Calculated properties

Within RPBE, diffusion of the pair of substitutional C and a vacancy on Si sites along the (011) twin boundary in MnP-type NiSi (remark: not checked against measurements) is found to have a migration barrier (along [100]) of 1.31 eV, a migration barrier (along [01-1]) of 1.25 eV, a migration barrier in the easiest direction minus the bulk's of 0.50 eV and a migration barrier in the easiest direction minus the bulk's, plus the segregation energy of -0.15 eV.
Within PBEsol on r2SCAN geometries, vacancy-mediated migration of Rh in TiC (space group Fm-3m) (substitutional on the C site, paired with V_C) (remark: not checked against measurements; activation energies built on it missed their lab check) is found to have a migration barrier (in all three dimensions) of 2.49 eV and a top of the highest hop in which the guest moves (above the lowest guest-vacancy pair) of 2.49 eV.
Within DFT-PBEsol, diffusion of interstitial Mn in 3C-SiC (space group F-43m) (path: the lowest for long-range travel, charge +1) (remark: a change of spin could lower the barrier; not checked against measurements) is found to have a migration barrier of 2.79 eV, a migration volume (positive if pressure raises the barrier) of 7.4 Å³, a slope of the migration barrier with tensile biaxial strain in the (001) plane (minimum over orientations) of -145 meV/%, a slope of the migration barrier with tensile biaxial strain in the (001) plane (maximum over orientations) of -112 meV/%, a slope of the migration barrier with tensile strain under uniaxial stress along [110] (minimum over orientations) of -183 meV/% and a slope of the migration barrier with tensile strain under uniaxial stress along [110] (maximum over orientations) of 29 meV/%.
Within RPBE on r2SCAN geometries, vacancy-mediated migration of W in RhSi (space group Pnma) (Rh sublattice, paired with V_Rh, lattice parameters b < a < c) (remark: not checked against measurements; an upper bound; activation energies built on it missed their lab check) is found to have a migration barrier (along [010]) of 2.52 eV, a upper bound on the migration barrier (within the (001) plane) of 2.68 eV, a upper bound on the migration barrier (in all three dimensions) of 3.29 eV and a top of the highest hop in which the guest moves (above the lowest guest-vacancy pair) of 2.25 eV.
Within PBEsol on r2SCAN geometries, Pt migration by the interstitial mechanism in IrO2 (space group P42/mnm) (remark: not checked against measurements; a structure wasn't relaxed in its final electronic state) is found to have a migration barrier (along [001]) of 0.38 eV, a migration barrier (in all three dimensions) of 2.06 eV and a solution energy at the highest saddle (against bulk Pt) of 6.74 eV.
Na migration by the vacancy mechanism in RuSi (space group Pm-3m) (on Ru's site, paired with a vacancy of Ru) was studied in RPBE on r2SCAN geometries (remark: not checked against measurements; an upper bound; sensitive to the numerical settings; activation energies built on it missed their lab check), where its migration barrier (in all three dimensions) equals 3.32 eV and its top of the highest hop in which the guest moves (above the lowest guest-vacancy pair) equals 1.15 eV.
Mn migration by the vacancy mechanism in MoC (space group P-6m2) (on C's site, paired with a vacancy of C) was studied in RPBE on r2SCAN geometries (remark: not checked against measurements; activation energies built on it missed their lab check), where its migration barrier (within the (001) plane) equals 2.32 eV, its upper bound on the migration barrier (in all three dimensions) equals 4.07 eV and its top of the highest hop in which the guest moves (above the lowest guest-vacancy pair) equals 1.64 eV.
diffusion of the pair of substitutional P and a vacancy on Si sites along the coincidence interface of C54 TiSi2(001) with Si-terminated 3C-SiC(111) (surface meshes matched 3:7, azimuthal rotation 10.7°, epitaxial strains in SiC of 1.6% and 1%, Miller indices for a < b < c) was studied in DFT-PBEsol (remark: the same calculation in r2SCAN missed its lab check; an idealized interface), where its migration barrier (along [110]) equals 1.75 eV, its migration barrier (in the plane, perpendicular to [110]) equals 1.75 eV, its migration barrier in the easiest direction minus the bulk's equals 1.08 eV and its migration barrier in the easiest direction minus the bulk's, plus the segregation energy equals -0.85 eV.